DFT results

short-circuited MoN/wz-ZnO/MoN heterostructure (Mo-terminated electrodes, all layers (0001)-oriented), 8 cation planes thick, NiAs-type MoN strained to fit the film, single domain, planes counted from the interface that the polarization points away from / r²SCAN+rVV10 (remark: not checked against measurements; an interface reacted) / cation ⟨q_Bader⟩ in cation layer 7 1.25 e / cation ⟨q_Bader⟩ in cation layer 8 0.60 e
(001)-oriented polar orthorhombic HfO2 (space group Pca2_1) between short-circuited (110)-oriented rhodium electrodes, 8 cation planes thick, fcc Rh strained to fit the film, abrupt single-domain model, polarization counted from cubic fluorite, polarized from bottom to top, with one O moved from the film's outermost layer into the electrode at the bottom interface, one per 79 Å², neutral cell, planes counted from the interface that the polarization points away from / r²SCAN+rVV10 (remark: not checked against measurements) / cation ⟨q_Bader⟩ in cation layer 7 2.65 e / cation ⟨q_Bader⟩ in cation layer 8 2.43 e
a shorted capacitor of polar (Pca21) Hf0.5Zr0.5O2 (001) between W(110) electrodes, 8 cation planes thick, ordered alloy, bcc W strained to fit the film, abrupt single-domain model, polarization counted from cubic fluorite, polarized from bottom to top, with one added O atom between cation planes 3 and 4 from the bottom, one per 79 Å², neutral cell, planes counted from the interface that the polarization points away from / r²SCAN+rVV10 (remark: not checked against measurements) / cation ⟨q_Bader⟩ in cation layer 7 2.66 e / cation ⟨q_Bader⟩ in cation layer 8 2.28 e
a shorted capacitor of wurtzite Al0.67Sc0.33N (0001) between Pt(111) electrodes, 8 cation planes thick, ordered alloy with zigzag chains of the rarer cation, fcc Pt strained to fit the film, abrupt single-domain model, polarized from bottom to top, with one added N atom in the layer of cation plane 7 from the bottom, one per 55 Å², neutral cell, planes counted from the interface that the polarization points away from / r²SCAN+rVV10 (remark: not checked against measurements) / cation ⟨q_Bader⟩ in cation layer 7 2.22 e / cation ⟨q_Bader⟩ in cation layer 8 2.19 e
wurtzite Ga0.67Sc0.33N(0001) film sandwiched between two W(110) electrodes under short-circuit boundary conditions, 8 cation planes thick, ordered alloy with zigzag chains of the rarer cation, bcc W strained to fit the film, single domain, planes counted from the interface that the polarization points away from / r²SCAN+rVV10 (remark: not checked against measurements; an interface reacted) / cation ⟨q_Bader⟩ in cation layer 7 1.69 e / cation ⟨q_Bader⟩ in cation layer 8 1.34 e
shorted capacitor of wurtzite Al0.67Sc0.33N (0001) on Al(111) and under Ru(0001), 8 cation planes thick, ordered alloy with zigzag chains of the rarer cation, fcc Al and hcp Ru strained to fit the film, abrupt single-domain model, polarized away from the top interface, planes counted from the interface that the polarization points away from / r²SCAN+rVV10 (remark: not checked against measurements) / cation ⟨q_Bader⟩ in cation layer 7 2.23 e / cation ⟨q_Bader⟩ in cation layer 8 2.06 e